Simulation summary

- Nb₆Ta (space group I4/mmm, tetragonal): r2SCAN width of the hyperbolic frequency range 0.00 eV, mean imaginary part of the interband dielectric function from 800 to 2500 nm 9.8
- B₂Co₅GaMg₂ (space group P4/mbm, tetragonal): r2SCAN width of the hyperbolic frequency range 0.00 eV, mean imaginary part of the interband dielectric function from 800 to 2500 nm 27
- Ga₄Pd₅Sr₂ (space group Fmmm, orthorhombic): r2SCAN width of the hyperbolic frequency range 0.00 eV, mean imaginary part of the interband dielectric function from 800 to 2500 nm 45
- MgP₂Pt₂Y (space group P6₃/mmc, hexagonal): r2SCAN width of the hyperbolic frequency range 0.00 eV, mean imaginary part of the interband dielectric function from 800 to 2500 nm 29
- Cr4ZnGaC2 (space group P-6m2): r2SCAN width of the hyperbolic frequency range 0.00 eV, mean imaginary part of the interband dielectric function from 800 to 2500 nm 37
- AuIn₄Ir₂ (space group R3̄m, rhombohedral): r2SCAN width of the hyperbolic frequency range 0.00 eV, mean imaginary part of the interband dielectric function from 800 to 2500 nm 37
- Y6ZnIn5 (space group Cmmm): r2SCAN width of the hyperbolic frequency range 0.00 eV, mean imaginary part of the interband dielectric function from 800 to 2500 nm 27
- Ba3ZnFe2O9 (space group P-3m1): r2SCAN+U width of the hyperbolic frequency range 0.00 eV, mean imaginary part of the interband dielectric function from 800 to 2500 nm 15